| Crystal | Symmetry | Method | Result |
|---|---|---|---|
| ZnSnPbSe3 | #156 | HSE06 | theoretical E_gap 0.00 eV |
| BiCoZr3 | #11 | PBEsol | lowest Γ-point phonon frequency excluding acoustic modes (imaginary reported as negative) 55.39 cm⁻¹ |